{"formula": "Sc2Au2Zn15", "sg": "R-3m", "xc": "DFT-r2SCAN", "formation energy [eV/atom]": -0.25}
{"formula": "Y4FeAu", "sg": "C2/c", "xc": "DFT-r2SCAN", "formation energy [eV/atom]": -0.23}
{"formula": "Fr2NaNdBr6", "sg": "Fm-3m", "xc": "r2SCAN+rVV10", "formation energy [eV/atom]": -2.07}
{"formula": "HgScPuO6", "sg": "P-31c", "xc": "DFT-r2SCAN", "formation energy [eV/atom]": -2.25}
{"formula": "TlBeMnTe3", "sg": "Cmcm", "xc": "r2SCAN+rVV10", "formation energy [eV/atom]": -0.39}
{"formula": "Rb7Fe2O8", "sg": "P21/c", "xc": "r2SCAN+U", "formation energy [eV/atom]": -1.51}
{"formula": "MnPaI6", "sg": "C2/m", "xc": "r2SCAN+U+rVV10", "formation energy [eV/atom]": -0.99}
{"formula": "Pd2Cu2P", "sg": "Ccc2", "xc": "DFT-r2SCAN", "formation energy [eV/atom]": -0.30}